With r2SCAN+rVV10, we obtain for the band of the bend of OH bonded to Hf and Si (one mode per cell) at the reacting site before the step O-HfBr3* + NH3 → O-HfBr2(NH2)* + HBr (earlier: HfBr4 binds at O-H and loses Br as HBr) on (101)-oriented alpha-cristobalite SiO2 with 4.9 Q3 Si-OH surface sites per nm² (cell area 1.6 nm²) (remark: such values missed their lab check in r2SCAN+rVV10) a harmonic wavenumber of 1145 cm-1 and a harmonic wavenumber with D in place of H of 873 cm-1.